[DFT-r2SCAN] CdSr2MnO5 (Immm) (remark: not the ground state): electron effective mass = 0.42 m_e
[DFT-HSE06] Hf2Ni2GaBi (P-4m2): theoretical smallest direct gap = 0.394 eV